DFT results

We ran HSE06 on r2SCAN geometries on an O atom (bonded to 2 In, 1 Ga and 1 Zn at 1.85 to 2.27 Å) in melt-quenched amorphous InGaZnO$_4$ (quench rate 270 K/ps) (defect-free, melt-quenched sample 3) (remark: such values missed their lab check; a learned potential made the glass) and found that its C_Q (e²qQ/h) of ¹⁷O is -2.27 MHz.